DFT results

PET-OMat-S (machine-learned potential) run on MnCd [Pm3̄m] finished: shear modulus (Hill average) = 24.08 GPa, Young's modulus (Hill average) = 64.95 GPa, highest zone-centre vibration of the computed cell = 171.5 cm⁻¹, Poisson's ratio (Hill average) = 0.348
MACE-MPA-0 (machine-learned potential) run on Ru₂RhCo [P2/m] finished: shear modulus (Hill average) = 157.5 GPa, Young's modulus (Hill average) = 395.8 GPa, Poisson's ratio (Hill average) = 0.257, longitudinal speed of sound in a polycrystal = 6.537 km/s, transverse speed of sound in a polycrystal = 3.741 km/s, elastic Debye temperature = 520.6 K
PET-MAD-S 1.6 (machine-learned potential) run on NaIn₅S₈ [F4̄3m] finished: shear modulus (Hill average) = 15.69 GPa, Young's modulus (Hill average) = 43.37 GPa, elastic constant C11 = 70.88 GPa, elastic constant C12 = 56.83 GPa, elastic constant C44 = 26.64 GPa, Poisson's ratio (Hill average) = 0.383
MACE-MPA-0 (machine-learned potential) run on BaSrZr₂O₆ [Amm2] finished: shear modulus (Hill average) = 76.42 GPa, Young's modulus (Hill average) = 193.1 GPa, Poisson's ratio (Hill average) = 0.263, longitudinal speed of sound in a polycrystal = 6.539 km/s, transverse speed of sound in a polycrystal = 3.706 km/s, elastic Debye temperature = 497.2 K
MACE-MPA-0 (machine-learned potential) run on BaCaRu2O6 [P4/mmm] finished: shear modulus (Hill average) = 48.85 GPa, Young's modulus (Hill average) = 133.6 GPa, elastic constant C11 = 213.6 GPa, elastic constant C12 = 150.5 GPa, elastic constant C13 = 132.7 GPa, elastic constant C33 = 251.5 GPa
PET-OMat-S (machine-learned potential) run on Sc₄In₂AlN₇ [R3m] finished: shear modulus (Hill average) = 112.5 GPa, Young's modulus (Hill average) = 281.6 GPa, elastic constant C11 = 361.6 GPa, elastic constant C12 = 117.4 GPa, elastic constant C13 = 90.42 GPa, elastic constant C33 = 377.7 GPa
PBE+D3(BJ) run on α-zirconium chloronitride [Pmmn] finished: shear modulus (Hill average) = 31.18 GPa, Young's modulus (Hill average) = 75.11 GPa, Poisson's ratio (Hill average) = 0.205
r2SCAN+D3(BJ) run on Ca2Si [Fm-3m] finished: shear modulus (Hill average) = 28.66 GPa, Young's modulus (Hill average) = 69.69 GPa, elastic constant C11 = 91.93 GPa, elastic constant C12 = 15.32 GPa, elastic constant C44 = 23.57 GPa
MACE-MPA-0 (machine-learned potential) run on SrFe₂TiO₆ [R3] finished: shear modulus (Hill average) = 57.25 GPa, Young's modulus (Hill average) = 152.8 GPa, elastic constant C11 = 261.7 GPa, elastic constant C12 = 130.4 GPa, elastic constant C13 = 95.47 GPa, elastic constant C33 = 230.5 GPa
PET-OMat-S (machine-learned potential) run on Au₇In₃ [C2] finished: shear modulus (Hill average) = 11.68 GPa, Young's modulus (Hill average) = 33.49 GPa, Poisson's ratio (Hill average) = 0.434, longitudinal speed of sound in a polycrystal = 2.609 km/s, transverse speed of sound in a polycrystal = 0.890 km/s, elastic Debye temperature = 112.1 K
SevenNet-0 (machine-learned potential) run on LiFeSb [P4/nmm] finished: shear modulus (Hill average) = 23.05 GPa, Young's modulus (Hill average) = 61.92 GPa, elastic constant C11 = 98.35 GPa, elastic constant C12 = 53.16 GPa, elastic constant C13 = 44.03 GPa, elastic constant C33 = 112.7 GPa
SevenNet-l3i5 (machine-learned potential) run on BaSrHfTiO6 [P4/nmm] finished: shear modulus (Hill average) = 99.07 GPa, Young's modulus (Hill average) = 246.9 GPa, highest zone-centre vibration of the computed cell = 851.0 cm⁻¹, energy relative to the F-43m order = 6.799 meV/atom
DFT (LDA) run on In₂AsSb [P4̄m2] finished: shear modulus (Hill average) = 24.59 GPa, Young's modulus (Hill average) = 63.75 GPa, elastic constant C11 = 89.93 GPa, elastic constant C12 = 25.46 GPa, elastic constant C13 = 41.06 GPa, elastic constant C33 = 74.36 GPa
PET-OMat-S (machine-learned potential) run on SnSi₇ [P4̄3m] finished: shear modulus (Hill average) = 50.79 GPa, Young's modulus (Hill average) = 125.3 GPa, elastic constant C11 = 128.8 GPa, elastic constant C12 = 53.19 GPa, elastic constant C44 = 61.92 GPa, Poisson's ratio (Hill average) = 0.234
MACE-MPA-0 (machine-learned potential) run on zinc-blende SiGe finished: shear modulus (Hill average) = 42.90 GPa, Young's modulus (Hill average) = 108.1 GPa, elastic constant C11 = 115.4 GPa, elastic constant C12 = 55.09 GPa, elastic constant C44 = 54.33 GPa
PET-OMAD-S (machine-learned potential) run on InGaAlAs₃ [P1] finished: shear modulus (Hill average) = 30.95 GPa, Young's modulus (Hill average) = 79.33 GPa, highest zone-centre vibration of the computed cell = 346.1 cm⁻¹, energy relative to the Cm order = 1.965 meV/atom
PET-OMat-S (machine-learned potential) run on ScAlGa₂N₄ [Pm] finished: shear modulus (Hill average) = 79.88 GPa, Young's modulus (Hill average) = 205.7 GPa, Poisson's ratio (Hill average) = 0.288, longitudinal speed of sound in a polycrystal = 7.665 km/s, transverse speed of sound in a polycrystal = 4.185 km/s, elastic Debye temperature = 604.1 K
MEAM (force field) run on Ni₃Al₄ [Cm] (remark: doubtful: it relaxed to a cell whose proportions differ from the given one's by over 8%) finished: shear modulus (Hill average) = 54.27 GPa, Young's modulus (Hill average) = 141.4 GPa, Poisson's ratio (Hill average) = 0.303, longitudinal speed of sound in a polycrystal = 6.118 km/s, transverse speed of sound in a polycrystal = 3.251 km/s, elastic Debye temperature = 458.6 K
MACE-MPA-0 (machine-learned potential) run on MnFe₂Ni₃ [P4/mmm] finished: shear modulus (Hill average) = 79.82 GPa, Young's modulus (Hill average) = 201.9 GPa, elastic constant C11 = 247.2 GPa, elastic constant C12 = 34.86 GPa, elastic constant C13 = 123.0 GPa, elastic constant C33 = 266.0 GPa
PET-MAD-S 1.6+D3(BJ) (machine-learned potential) run on Mg₃WO₆ [R3̄] finished: shear modulus (Hill average) = 72.63 GPa, Young's modulus (Hill average) = 186.8 GPa, elastic constant C11 = 255.0 GPa, elastic constant C12 = 98.15 GPa, elastic constant C13 = 99.39 GPa, elastic constant C33 = 212.2 GPa
SevenNet-0 (machine-learned potential) run on silver hydrogen fluoride [R3̄m] finished: shear modulus (Hill average) = 3.50 GPa, Young's modulus (Hill average) = 10.18 GPa, elastic constant C11 = 36.76 GPa, elastic constant C12 = 31.81 GPa, elastic constant C13 = 36.28 GPa, elastic constant C33 = 59.91 GPa
DFT (PBE) run on InAlSb₂ [R3m] finished: shear modulus (Hill average) = 23.49 GPa, Young's modulus (Hill average) = 59.40 GPa, elastic constant C11 = 77.22 GPa, elastic constant C12 = 26.74 GPa, elastic constant C13 = 22.01 GPa
PET-OMat-S+D3(BJ) (machine-learned potential) run on BiSbTe₃ [Cm] finished: shear modulus (Hill average) = 16.69 GPa, Young's modulus (Hill average) = 43.36 GPa
EAM (force field) run on FeCoPtNi [Pmmm] finished: shear modulus (Hill average) = 51.74 GPa, Young's modulus (Hill average) = 142.0 GPa
MACE-MPA-0 (machine-learned potential) run on In₅GaN₆ [Pmm2] finished: shear modulus (Hill average) = 51.90 GPa, Young's modulus (Hill average) = 135.9 GPa, Poisson's ratio (Hill average) = 0.310, Vickers hardness (empirical estimate) = 7.837 GPa, longitudinal speed of sound in a polycrystal = 5.356 km/s, transverse speed of sound in a polycrystal = 2.813 km/s
SevenNet-l3i5 (machine-learned potential) run on Au2CuIn [P3m1] finished: shear modulus (Hill average) = 10.30 GPa, Young's modulus (Hill average) = 29.79 GPa, elastic constant C11 = 91.25 GPa, elastic constant C12 = 82.41 GPa, elastic constant C13 = 88.32 GPa, elastic constant C33 = 155.7 GPa
MACE-MPA-0 (machine-learned potential) run on YIn3 [Pm-3m], on the lattice of YTl3 finished: shear modulus (Hill average) = 22.03 GPa, Young's modulus (Hill average) = 53.25 GPa, elastic constant C11 = 54.64 GPa, elastic constant C12 = 18.32 GPa, elastic constant C44 = 25.07 GPa, Poisson's ratio (Hill average) = 0.208
PET-OMAD-S (machine-learned potential) run on chalcopyrite cadmium tin diphosphide [I4̄2d], in the CdSnAs₂ lattice finished: shear modulus (Hill average) = 28.90 GPa, Young's modulus (Hill average) = 69.05 GPa, elastic constant C11 = 65.19 GPa, elastic constant C12 = 23.55 GPa, elastic constant C13 = 24.24 GPa, elastic constant C33 = 64.68 GPa
DFT (PBE) run on GeHf5N8 [Pm] finished: shear modulus (Hill average) = 45.08 GPa, Young's modulus (Hill average) = 120.2 GPa, Poisson's ratio (Hill average) = 0.334, longitudinal speed of sound in a polycrystal = 4.698 km/s, transverse speed of sound in a polycrystal = 2.346 km/s
PET-OMAD-S (machine-learned potential) run on SnSi₂O₆ [C2] finished: shear modulus (Hill average) = 22.88 GPa, Young's modulus (Hill average) = 53.82 GPa
PET-OMat-S (machine-learned potential) run on Fe6CoNi [Amm2] finished: shear modulus (Hill average) = 71.09 GPa, Young's modulus (Hill average) = 186.2 GPa, Poisson's ratio (Hill average) = 0.310, longitudinal speed of sound in a polycrystal = 5.622 km/s, transverse speed of sound in a polycrystal = 2.952 km/s, elastic Debye temperature = 435.2 K
SevenNet-0+D3(BJ) (machine-learned potential) run on KNa₄AuSb₂ [R3̄m] finished: shear modulus (Hill average) = 5.84 GPa, Young's modulus (Hill average) = 16.14 GPa, elastic constant C11 = 42.18 GPa, elastic constant C12 = 21.91 GPa, elastic constant C13 = 14.61 GPa, elastic constant C33 = 26.33 GPa